DFT results

Within DFT-r2SCAN, Ba2Ag3Au in Fmmm is found to have a mean Bader charge on barium atoms of 1.30 e, a mean Bader charge on silver atoms of -0.56 e and a mean Bader charge on gold atoms of -0.94 e. Within r²SCAN+rVV10, La6As2PTe3 in C2/m is found to have a mean Bader charge on lanthanum atoms of 1.59 e, a mean Bader charge on arsenic atoms of -1.80 e, a mean Bader charge on phosphorus atoms of -1.90 e and a mean Bader charge on tellurium atoms of -1.35 e. Within DFT-r2SCAN, Sc2ZrPt in Cmcm is found to have a mean Bader charge on scandium atoms of 1.33 e, a mean Bader charge on zirconium atoms of 0.02 e and a mean Bader charge on platinum atoms of -2.69 e. Within DFT-r2SCAN, La4ZnIn in C2/m is found to have a mean Bader charge on lanthanum atoms of 0.69 e, a mean Bader charge on zinc atoms of -1.32 e and a mean Bader charge on indium atoms of -1.44 e. HfZr3Ni2 in Fmm2 was studied in DFT-r2SCAN, where its mean Bader charge on hafnium atoms equals 0.63 e, its mean Bader charge on zirconium atoms equals 0.78 e and its mean Bader charge on nickel atoms equals -1.49 e. Within DFT-r2SCAN, MgPt2Al2 in Pmmn is found to have a mean Bader charge on magnesium atoms of 1.61 e, a mean Bader charge on platinum atoms of -2.71 e and a mean Bader charge on aluminum atoms of 1.91 e. Y2PdAu in P4/mmm was studied in DFT-r2SCAN, where its mean Bader charge on yttrium atoms equals 1.69 e, its mean Bader charge on palladium atoms equals -1.68 e and its mean Bader charge on gold atoms equals -1.70 e. Within r²SCAN+rVV10, Ba2(CN2)ICl in Cm is found to have a mean Bader charge on barium atoms of 1.58 e, a mean Bader charge on carbon atoms of 1.68 e, a mean Bader charge on nitrogen atoms of -1.63 e, a mean Bader charge on iodine atoms of -0.76 e and a mean Bader charge on chlorine atoms of -0.82 e. Ra2CrN3 in P-1 was studied in DFT-r2SCAN, where its mean Bader charge on radium atoms equals 1.47 e, its mean Bader charge on chromium atoms equals 1.59 e and its mean Bader charge on nitrogen atoms equals -1.51 e. SBr3Cl in Pmn21 was studied in r²SCAN+rVV10, where its mean Bader charge on sulfur atoms equals 0.40 e, its mean Bader charge on bromine atoms equals -0.07 e and its mean Bader charge on chlorine atoms equals -0.18 e. CaRhIrGe2 in I-4m2 was studied in DFT-r2SCAN, where its mean Bader charge on calcium atoms equals 1.44 e, its mean Bader charge on rhodium atoms equals -0.56 e, its mean Bader charge on iridium atoms equals -0.95 e and its mean Bader charge on germanium atoms equals 0.03 e. Within DFT-r2SCAN, MgRh2P in Cmcm is found to have a mean Bader charge on magnesium atoms of 1.61 e, a mean Bader charge on rhodium atoms of -0.72 e and a mean Bader charge on phosphorus atoms of -0.18 e. Within DFT-r2SCAN, NbPd5Zn in P4/mmm is found to have a mean Bader charge on niobium atoms of 1.55 e, a mean Bader charge on palladium atoms of -0.39 e and a mean Bader charge on zinc atoms of 0.41 e. Within DFT-r2SCAN, LaNiIn2 in Cmcm is found to have a mean Bader charge on lanthanum atoms of 1.37 e, a mean Bader charge on nickel atoms of -0.78 e and a mean Bader charge on indium atoms of -0.30 e. (O2)PbF5 in P-1 was studied in r²SCAN+rVV10, where its mean Bader charge on lead atoms equals 2.52 e, its mean Bader charge on oxygen atoms equals 0.30 e and its mean Bader charge on fluorine atoms equals -0.62 e. Y6Ru5Rh in Immm was studied in DFT-r2SCAN, where its mean Bader charge on yttrium atoms equals 1.52 e, its mean Bader charge on ruthenium atoms equals -1.52 e and its mean Bader charge on rhodium atoms equals -1.53 e. Within DFT-r2SCAN, Mg7Al22O40 in Cm is found to have a mean Bader charge on magnesium atoms of 1.74 e, a mean Bader charge on aluminum atoms of 2.58 e and a mean Bader charge on oxygen atoms of -1.72 e. C10H8ClN3O4 in P-1 was studied in r²SCAN+rVV10, where its mean Bader charge on carbon atoms equals 0.52 e, its mean Bader charge on hydrogen atoms equals 0.09 e, its mean Bader charge on oxygen atoms equals -0.85 e, its mean Bader charge on nitrogen atoms equals -0.78 e and its mean Bader charge on chlorine atoms equals -0.15 e. MnScInTe3 in Pnma was studied in r²SCAN+rVV10, where its mean Bader charge on manganese atoms equals 0.86 e, its mean Bader charge on scandium atoms equals 1.68 e, its mean Bader charge on indium atoms equals 0.58 e and its mean Bader charge on tellurium atoms equals -1.04 e. Within r²SCAN+rVV10, CsAuSe2 in P4/mbm is found to have a mean Bader charge on cesium atoms of 0.79 e, a mean Bader charge on gold atoms of 0.11 e and a mean Bader charge on selenium atoms of -0.45 e. MnPt3 in P63/mmc was studied in DFT-r2SCAN, where its mean Bader charge on manganese atoms equals 1.12 e and its mean Bader charge on platinum atoms equals -0.37 e. Within DFT-r2SCAN, hexagonal Li3P in P63/mmc is found to have a mean Bader charge on lithium atoms of 0.86 e and a mean Bader charge on phosphorus atoms of -2.57 e. Tc2As3 in P-1 was studied in DFT-r2SCAN, where its mean Bader charge on technetium atoms equals 0.32 e and its mean Bader charge on arsenic atoms equals -0.21 e. Zr5Fe4Cu in P4/mmm was studied in DFT-r2SCAN, where its mean Bader charge on zirconium atoms equals 1.23 e, its mean Bader charge on iron atoms equals -1.24 e and its mean Bader charge on copper atoms equals -1.20 e.